First-principles data

Compound & Symmetry & Functional & Result \\
\hline
ZrSnSb & Fddd, #70 & r2SCAN & ε_2 at 3 eV excluding the intraband (Drude) term 18; ε_2 at 5 eV excluding the intraband (Drude) term 11 \\
Na₃Tl₃SnO₈ & R3̄m, #166 & r2SCAN & mean atoms-in-molecules (AIM) charge on Na 0.88 e; mean atoms-in-molecules (AIM) charge on Tl 1.54 e; mean atoms-in-molecules (AIM) charge on Sn 2.46 e; mean atoms-in-molecules (AIM) charge on O -1.21 e \\
C4H4Li2O6 & C2 & r²SCAN+SOC & SOC-induced valence-band spin splitting 1 meV; spin splitting of the conduction band 0.00 meV \\
TiNbSi & P-62m & r2SCAN & spectral extent of optical hyperbolicity 0.00 eV; average interband ε₂ between 800 and 2500 nm 36 \\
Ba5H(BO3)3 & C2221 & r2SCAN & effective hole mass parallel to a 3.6 mₑ; effective mass of holes in the c direction 8.8 mₑ; b-axis hole effective mass 10 mₑ \\
Sr2MnPt3As4 & P-4m2 & r2SCAN & total magnetic moment per atom 0.42 μ_B/atom \\
BaCaPt₂ & P6̄m2, #187 & r2SCAN & volume 27.4 Å³/atom \\
Fe₇SnN₂ & P4/mmm, #123 & r2SCAN & total spin magnetization with SOC 17.88 μB per formula unit \\
Ti5VPd4 & P4/mmm & r2SCAN & unscreened intraband plasma energy 3.55 eV; minimum unscreened plasma energy over polarizations 2.72 eV; lowest plasmon frequency 11.23 eV; plasmonic figure of merit −ε′/ε″ at 633 nm 0.33; solar absorptivity of the opaque material 38 %; daylight transmittance of a 10 nm film 29 % \\
B2 ThSb & - & r²SCAN+rVV10 & mean Bader atomic volume of thorium 25.4 Å3; mean Bader atomic volume of antimony 32.0 Å3 \\
YScSe₃ & C2, #5 & r²SCAN+rVV10 & ΔE_f -2.06 eV/atom \\
Pt₇InBi₂P₂ & I4/mmm, #139 & r2SCAN & volume-normalized absorption cross section of a small nanosphere in water (400–700 nm) 13 μm²/μm³; volume-normalized absorption cross section of a small nanosphere in water (700–1350 nm) 3.7 μm²/μm³ \\
Gd3NbO7 & Pnma & HSE06 & theoretical VBM–CBM gap 4.39 eV \\
CuCr₃O₈ & C2/m, #12 & r²SCAN+U & electron effective mass at 5° from [101̄] 2.4 mₑ; conduction-band effective mass along b 4.4 mₑ; electron effective mass at 9° from [101] 5.0 mₑ \\
Ba₃RuO₇ & P4/mbm, #127 & r2SCAN & mean Bader atomic volume of barium 22.9 Å3; mean Bader atomic volume of ruthenium 8.3 Å3; mean Bader atomic volume of oxygen 13.5 Å3 \\
Fe₂AlSi & Fm3̄m, #225 & r2SCAN & real part ε_1 of the complex permittivity for 633 nm light 8.5; ε″(633 nm) 17 \\